[BEEF-vdW] Ca2Pd4InSb3 in P-4m2: N(E) within ~0.4 eV of EF = 0.496 states/eV per atom
[BEEF-vdW] CoMnB2 in Pmc21, neutral vacancy on the manganese sublattice (V_Mn), 32-site supercell: N(E) within ~0.4 eV of EF = 0.698 states/eV per atom, spin polarization around the Fermi energy = -34.31 %, M_tot per cell = 13.92 μ_B, largest on-site spin moment = 1.941 μ_B
[BEEF-vdW] D019 InNi3, (10-10) surface plane, thickness t = 13.7 Å: N(E) within ~0.2 eV of EF = 1.039 states/eV per atom, spin polarization around the Fermi energy = -42.97 %, largest on-site spin moment = 0.373 μ_B
[HSE06 hybrid DFT] CuKTe in P-6m2: calculated bandgap energy = 1.49 eV
[AM05] PtSeTe in P21/m, (010) surface plane, thickness t = 9.8 Å: calculated bandgap energy = 0.00 eV
[r2SCAN meta-GGA] V3B2 in P4/mbm, substitutional antimony on the vanadium site (Sb_V) (12-fold site), 1 of 18 replaced: N(E) within ~0.4 eV of EF = 0.360 states/eV per atom
[r2SCAN+SOC] ordered Zr3In0.5Al0.5 in Pm-3, neutral antisite aluminum on the indium sublattice (Al_In), relative to the pure elements, supercell of 32 atoms: E_form = 0.11 eV
[DFT (PBEsol)] MnPdSrGe2 in I-4m2: atomic volume = 19.0 A^3/atom
[DFT (PBEsol)] Ga2Ru3Mg3B in P31m, substitutional silicon on the gallium site (Si_Ga), 1 of 6 replaced: substitution energy = -0.40 eV
[HSE06 hybrid DFT] Co2Sc7Se2 in Imm2, (010) surface plane, thickness t = 6.9 Å: N(E) within ~0.2 eV of EF = 0.770 states/eV per atom
[r2SCAN meta-GGA] D88 pentatitanium trisilicide, substitutional iridium on the silicon site (Ir_Si), 1 of 12 replaced: a = 7.457 angstrom, c = 5.125 angstrom, average bond length at the dopant site (11 nearest neighbors) = 2.707 angstrom, atomic volume change ΔΩ/Ω0 = 0.555 %
[r2SCAN meta-GGA] FeF2, (001) film, about 10 Å thick, with Br for the outermost F: net magnetic moment μ = 1.33 Bohr magnetons per atom
[r2SCAN+SOC] AlAu2 in Pnma, (001) surface plane, thickness t = 13.3 Å: N(E) within ~0.2 eV of EF = 0.315 states/eV per atom
[DFT (PBEsol)] Sn4Au5Cu in I4, (110) surface plane, thickness t = 17.8 Å: work function Φ = 4.40 eV
[r2SCAN meta-GGA] Pd9PtNb2 in P4/mmm, substitutional gold on the palladium site (Au_Pd) (site 3 of 4), 1 of 18 replaced: a = 3.956 angstrom, c = 11.76 angstrom, average bond length at the dopant site (12 nearest neighbors) = 2.783 angstrom, atomic volume change ΔΩ/Ω0 = 0.787 %
[DFT (PBEsol)] rhombohedral AlBiO3, substitutional erbium on the bismuth site (Er_Bi), 1 of 8 replaced: a = 5.346 angstrom, c = 13.17 angstrom, average bond length at the dopant site (6 nearest neighbors) = 2.355 angstrom, atomic volume change ΔΩ/Ω0 = -1.309 %
[r2SCAN meta-GGA] RhScSi3 in Cmmm: formation energy = -0.69 eV/atom
[HSE06 hybrid DFT] BiSF in P63mc, (11-20) surface, 8.1 Å film: mean NN distance = 2.273 angstrom, distance between the top and bottom atomic planes of the slab = 6.085 angstrom, minimum interatomic distance = 2.103 angstrom
[r2SCAN+SOC] Pt8Sn in I4/mmm, (001) surface, 4.0 Å film: N(E) within ~0.2 eV of EF = 1.150 states/eV per atom
[WC] ZnNiBa2 in R3m (remark: without LO-TO splitting): top zone-centre optical mode = 195 cm^-1
[r2SCAN+rVV10] Ni5Pd2Pt in Pmm2, neutral vacancy on the platinum sublattice (V_Pt), 32-site supercell: N(E) within ~0.4 eV of EF = 1.003 states/eV per atom, spin polarization around the Fermi energy = -68.48 %, M_tot per cell = 20.23 μ_B, largest on-site spin moment = 0.964 μ_B
[r2SCAN meta-GGA] InAgAu2 in I-4m2: a = 4.113 angstrom, c = 8.678 angstrom, theoretical density = 13.95 g/cm^3, mean NN distance = 2.908 angstrom, minimum interatomic distance = 2.908 angstrom
[HISS+SOC] Ga2In4SbP5 in C2: calculated bandgap energy = 1.35 eV
[r2SCAN meta-GGA] Mo3V in Immm, (010) surface plane, thickness t = 10.9 Å: N(E) within ~0.2 eV of EF = 0.763 states/eV per atom